First-principles data

one O2 molecule on suspended single-layer hexagonal BN containing a triangular four-atom vacancy, one N and its three neighbours removed, with 6 edge atoms each passivated by a single H, activated complex for permeation
functional: r2SCAN+rVV10
remark: within the noise
imaginary vibrational frequency along the pathway with the membrane atoms frozen: 97 cm^-1